{"formula": "trigonal TaMoW2Co8", "sg": "P3m1", "xc": "BEEF-vdW", "remark": "doubtful: the average over energy may be far from the value at the Fermi level itself, and can even change the other way", "DOS within ~0.4 eV of E_F [states/eV per atom]": 1.584}
{"formula": "tetragonal Au4Si3Sb", "sg": "I4/mmm", "xc": "DFT (r2SCAN)", "atomic volume [Å3/atom]": 19}